Computed values

HSE06 run on Pd3Cu7 in #12, uniaxially strained by +1.2% along [001] finished: mean atomic volume = 13.0 Å³ per atom
r2SCAN+D4 run on C8H6Te2 in #14 (remark: without LO-TO splitting) finished: ω_max(Γ) = 3218 cm⁻¹